amorphous Ta72W28 oxide | r²SCAN+rVV10 (remark: a learned potential made the glass) | mean Born effective charge of oxygen -2.36 e | mean Born effective charge of tantalum 6.39 e | mean Born effective charge of tungsten 5.75 e
amorphous Ge31As22S26Se21 | r²SCAN+rVV10 (remark: a learned potential made the glass) | mean Born effective charge of arsenic 0.23 e | mean Born effective charge of germanium 2.29 e | mean Born effective charge of sulfur -1.86 e | mean Born effective charge of selenium -1.41 e
amorphous Sn66Si27Zn7 oxide | r²SCAN+rVV10 (remark: a learned potential made the glass) | mean Born effective charge of oxygen -1.92 e | mean Born effective charge of silicon 3.35 e | mean Born effective charge of tin 3.99 e | mean Born effective charge of zinc 2.25 e
Zr$_{0.36}$Si$_{0.35}$Hf$_{0.23}$Ti$_{0.06}$O$_{2}$ glass | r²SCAN+rVV10 (remark: a learned potential made the glass) | mean Born effective charge of hafnium 4.81 e | mean Born effective charge of oxygen -2.21 e | mean Born effective charge of silicon 3.62 e | mean Born effective charge of titanium 4.48 e | mean Born effective charge of zirconium 4.90 e
amorphous La50Hf20Y16Ta14 oxide | r²SCAN+rVV10 (remark: a learned potential made the glass) | mean Born effective charge of hafnium 4.76 e | mean Born effective charge of lanthanum 4.16 e | mean Born effective charge of oxygen -2.53 e | mean Born effective charge of tantalum 5.48 e | mean Born effective charge of yttrium 3.80 e
TiO$_{2}$-Al$_{2}$O$_{3}$-Nb$_{2}$O$_{5}$ glass (20.5 mol% Al$_{2}$O$_{3}$ and 11.9 mol% Nb$_{2}$O$_{5}$, balance TiO$_{2}$) | r²SCAN+rVV10 (remark: a learned potential made the glass) | mean Born effective charge of aluminum 3.33 e | mean Born effective charge of niobium 5.77 e | mean Born effective charge of oxygen -2.34 e | mean Born effective charge of titanium 4.86 e
Si$_{0.47}$C$_{0.3}$N$_{0.17}$H$_{0.06}$ glass (2.497 g/cm3) | r²SCAN+rVV10 (remark: a learned potential made the glass) | mean Born effective charge of carbon -2.47 e | mean Born effective charge of hydrogen -0.41 e | mean Born effective charge of nitrogen -2.80 e | mean Born effective charge of silicon 2.63 e
amorphous Si89Sr11 oxide | r²SCAN+rVV10 (remark: a learned potential made the glass) | mean Born effective charge of oxygen -1.64 e | mean Born effective charge of silicon 3.19 e | mean Born effective charge of strontium 2.36 e
Ga$_{2}$O$_{3}$-doped ZnO glass (20.5 mol% Ga$_{2}$O$_{3}$) | r²SCAN+rVV10 (remark: a learned potential made the glass) | mean Born effective charge of gallium 2.83 e | mean Born effective charge of oxygen -2.00 e | mean Born effective charge of zinc 2.08 e
Si$_{0.41}$Al$_{0.38}$Ca$_{0.21}$O$_{0.64}$N$_{0.64}$ glass | r²SCAN+rVV10 (remark: a learned potential made the glass) | mean Born effective charge of aluminum 2.69 e | mean Born effective charge of calcium 2.42 e | mean Born effective charge of nitrogen -2.33 e | mean Born effective charge of oxygen -2.01 e | mean Born effective charge of silicon 3.05 e
amorphous Ge16Si11P6Se67 | r²SCAN+rVV10 (remark: a learned potential made the glass) | mean Born effective charge of germanium 2.26 e | mean Born effective charge of phosphorus 1.18 e | mean Born effective charge of selenium -1.01 e | mean Born effective charge of silicon 2.27 e
amorphous Si50K30Zn20 oxide | r²SCAN+rVV10 (remark: a learned potential made the glass; the cells have voids) | mean Born effective charge of potassium 1.18 e | mean Born effective charge of oxygen -1.65 e | mean Born effective charge of silicon 3.00 e | mean Born effective charge of zinc 1.83 e
HfO$_{2}$-Ta$_{2}$O$_{5}$-Y$_{2}$O$_{3}$-SiO$_{2}$ glass (11.2 mol% Ta$_{2}$O$_{5}$, 7.1 mol% Y$_{2}$O$_{3}$ and 7.1 mol% SiO$_{2}$, balance HfO$_{2}$) | r²SCAN+rVV10 (remark: a learned potential made the glass) | mean Born effective charge of hafnium 4.99 e | mean Born effective charge of oxygen -2.43 e | mean Born effective charge of silicon 3.60 e | mean Born effective charge of tantalum 5.69 e | mean Born effective charge of yttrium 4.06 e
MgO/Al$_{2}$O$_{3}$-doped SiO$_{2}$ glass (6.3 mol% MgO and 5.3 mol% Al$_{2}$O$_{3}$) | r²SCAN+rVV10 (remark: a learned potential made the glass) | mean Born effective charge of aluminum 2.65 e | mean Born effective charge of magnesium 1.99 e | mean Born effective charge of oxygen -1.62 e | mean Born effective charge of silicon 3.18 e
La$_{0.88}$Si$_{0.12}$O$_{1.17}$N$_{0.26}$ glass | r²SCAN+rVV10 (remark: a learned potential made the glass) | mean Born effective charge of lanthanum 4.00 e | mean Born effective charge of nitrogen -3.18 e | mean Born effective charge of oxygen -2.62 e | mean Born effective charge of silicon 3.08 e
amorphous Ge25Se50Te25 | r²SCAN+rVV10 (remark: a learned potential made the glass) | mean Born effective charge of germanium 2.43 e | mean Born effective charge of selenium -1.21 e | mean Born effective charge of tellurium 0.06 e
Y$_{2}$O$_{3}$-doped SiO$_{2}$ glass (24.2 mol% Y$_{2}$O$_{3}$) | r²SCAN+rVV10 (remark: a learned potential made the glass) | mean Born effective charge of oxygen -1.89 e | mean Born effective charge of silicon 3.26 e | mean Born effective charge of yttrium 3.63 e
Si$_{0.56}$N$_{0.15}$H$_{0.29}$ glass (2.368 g/cm3) | r²SCAN+rVV10 (remark: a learned potential made the glass) | mean Born effective charge of hydrogen -0.60 e | mean Born effective charge of nitrogen -3.08 e | mean Born effective charge of silicon 1.14 e
SiO$_{0.14}$N$_{1.24}$ glass | r²SCAN+rVV10 (remark: a learned potential made the glass) | mean Born effective charge of nitrogen -2.44 e | mean Born effective charge of oxygen -2.04 e | mean Born effective charge of silicon 3.30 e
amorphous Hf57Ta37Zr6 oxide | r²SCAN+rVV10 (remark: a learned potential made the glass) | mean Born effective charge of hafnium 5.10 e | mean Born effective charge of oxygen -2.46 e | mean Born effective charge of tantalum 5.86 e | mean Born effective charge of zirconium 5.08 e
amorphous Si64P20B9Al7 oxide | r²SCAN+rVV10 (remark: a learned potential made the glass) | mean Born effective charge of aluminum 2.72 e | mean Born effective charge of boron 2.27 e | mean Born effective charge of oxygen -1.57 e | mean Born effective charge of phosphorus 3.42 e | mean Born effective charge of silicon 3.27 e
SiO$_{2}$-Y$_{2}$O$_{3}$ glass (25 mol% Y$_{2}$O$_{3}$, balance SiO$_{2}$) | r²SCAN+rVV10 (remark: a learned potential made the glass) | mean Born effective charge of oxygen -1.88 e | mean Born effective charge of silicon 3.22 e | mean Born effective charge of yttrium 3.63 e
amorphous Si23Te77 | r²SCAN+rVV10 (remark: a learned potential made the glass) | mean Born effective charge of silicon 1.89 e | mean Born effective charge of tellurium -0.56 e
Si$_{0.8}$B$_{0.2}$O$_{1.24}$N$_{0.44}$ glass | r²SCAN+rVV10 (remark: a learned potential made the glass; the cells have voids) | mean Born effective charge of boron 2.06 e | mean Born effective charge of nitrogen -1.97 e | mean Born effective charge of oxygen -1.68 e | mean Born effective charge of silicon 3.17 e
an amorphous solid of 70.1% TeO2, 24.9% WO3, 5.0% ZrO2 by moles | r²SCAN+rVV10 (remark: a learned potential made the glass) | mean Born effective charge of oxygen -2.26 e | mean Born effective charge of tellurium 4.58 e | mean Born effective charge of tungsten 6.20 e | mean Born effective charge of zirconium 5.68 e
SiO$_{2}$-Al$_{2}$O$_{3}$-La$_{2}$O$_{3}$ glass (25.5 mol% Al$_{2}$O$_{3}$ and 20.4 mol% La$_{2}$O$_{3}$, balance SiO$_{2}$) | r²SCAN+rVV10 (remark: a learned potential made the glass) | mean Born effective charge of aluminum 2.73 e | mean Born effective charge of lanthanum 3.94 e | mean Born effective charge of oxygen -1.92 e | mean Born effective charge of silicon 3.17 e
Sn$_{0.53}$Zn$_{0.47}$O$_{1.53}$ glass | r²SCAN+rVV10 (remark: a learned potential made the glass) | mean Born effective charge of oxygen -2.06 e | mean Born effective charge of tin 4.00 e | mean Born effective charge of zinc 2.20 e
Al$_{2}$O$_{3}$-P$_{2}$O$_{5}$-SiO$_{2}$ glass (28 mol% P$_{2}$O$_{5}$ and 13.1 mol% SiO$_{2}$, balance Al$_{2}$O$_{3}$) | r²SCAN+rVV10 (remark: a learned potential made the glass) | mean Born effective charge of aluminum 2.84 e | mean Born effective charge of oxygen -1.67 e | mean Born effective charge of phosphorus 3.51 e | mean Born effective charge of silicon 3.20 e
Sn$_{0.58}$Zn$_{0.23}$In$_{0.19}$O$_{1.675}$ glass | r²SCAN+rVV10 (remark: a learned potential made the glass) | mean Born effective charge of indium 3.37 e | mean Born effective charge of oxygen -2.07 e | mean Born effective charge of tin 4.01 e | mean Born effective charge of zinc 2.23 e
amorphous Si53Al47 oxynitride with 50% N | r²SCAN+rVV10 (remark: a learned potential made the glass) | mean Born effective charge of aluminum 2.78 e | mean Born effective charge of nitrogen -2.28 e | mean Born effective charge of oxygen -1.96 e | mean Born effective charge of silicon 3.21 e
amorphous Si92Ca8 oxide | r²SCAN+rVV10 (remark: a learned potential made the glass) | mean Born effective charge of calcium 2.31 e | mean Born effective charge of oxygen -1.65 e | mean Born effective charge of silicon 3.24 e
(Na$_{2}$O)$_{0.49}$(La$_{2}$O$_{3}$)$_{0.01}$(B$_{2}$O$_{3}$)$_{0.5}$ glass | r²SCAN+rVV10 (remark: a learned potential made the glass) | mean Born effective charge of boron 1.84 e | mean Born effective charge of lanthanum 3.66 e | mean Born effective charge of sodium 1.05 e | mean Born effective charge of oxygen -1.46 e